Computed values

[r2SCAN] SrBe3O4 [P-62c, No. 190]: ε_∞ (r2SCAN) = 2.98
[r2SCAN] Ag2ZrCl6 [P-31m, No. 162]: ε_∞ (r2SCAN) = 4.27
[r2SCAN] chalcopyrite silver aluminum selenide [I-42d, No. 122]: ε_∞ (r2SCAN) = 6.13
[r2SCAN] NaSb(CO3)2 [R-3, No. 148]: ε_∞ (r2SCAN) = 3.57